Nb$_{4}$InTe$_{4}$Se$_{4}$ (R3m, rhombohedral)
functional: r²SCAN+rVV10 shifted to the HSE06 gap
refractive index at 589 nm (across c): 3.32
refractive index at 589 nm (along c): 2.97

C$_{6}$H$_{6}$N$_{4}$O$_{3}$Pb (P2$_{1}$/c, monoclinic)
functional: r²SCAN+rVV10 shifted to the HSE06 gap
refractive index at 589 nm (at 30° from c): 1.86
refractive index at 589 nm (at 45° from a): 2.01
refractive index at 589 nm (along b): 2.15

ZnNaAsSe$_{3}$ (P2$_{1}$/m, monoclinic)
functional: r²SCAN+rVV10 shifted to the HSE06 gap
refractive index at 589 nm (along c): 2.96
refractive index at 589 nm (perpendicular to the bc plane): 3.89
refractive index at 589 nm (along b): 4.52

NaCePo2 (R-3m)
functional: r²SCAN+rVV10 shifted to the HSE06 gap
refractive index at 589 nm (across c): 2.94
refractive index at 589 nm (along c): 2.73